First-principles data

Cl diffusion along the Σ3 (111)[1-10] symmetric tilt grain boundary in bcc Mo; RPBE (remark: the same calculation in r2SCAN missed its lab check); segregation energy referenced to the solute's lowest-energy site in bulk Mo (negative values favor segregation) -1.62 eV